Crystal & Space group & Case & Method & Density of states within about 0.4 eV of the Fermi level [states/eV per atom] \\
\hline
Mo$_{3}$Hf$_{3}$C$_{2}$N$_{4}$ & P$\bar{3}$m1, trigonal & P = 20 GPa & PBEsol & 0.431 \\